First-principles data

According to PBE0, the V_Ga–Li_Zn pair in InGaZnO4 (P2/m) (atomically ordered alloy) (remark: Li_Zn–v_Ga(-3) can rearrange into a lower defect; Li_Zn–v_Ga can rearrange into a lower defect; v_Ga(-2) can rearrange into a lower defect; v_Ga can rearrange into a lower defect) has a pair binding energy (> 0 is attractive) for (Li_Zn-V_Ga)^{3-} formed from Li_Zn^{-} + V_Ga^{2-} of -0.34 eV.
According to HSE06, the Ta_Hf–In_Hf pair in m-HfO2 has a pair binding energy (> 0 is attractive) for Fermi level in the middle of the gap of 0.31 eV, a pair binding energy (> 0 is attractive) for Fermi level at the conduction band minimum of -0.12 eV and a pair binding energy (> 0 is attractive) for neutral defects of 4.29 eV.